Calculated properties

DFT (PBEsol) run on isolated Cu adatom on Cu(100) with in-surface Ga at a concentration of 1/4 ML (remark: not checked against measurements; the added element's arrangement is assumed) finished: activation energy for adatom hopping along the easiest direction = 0.595 eV, adatom–surface atom exchange barrier, E_ex = 0.560 eV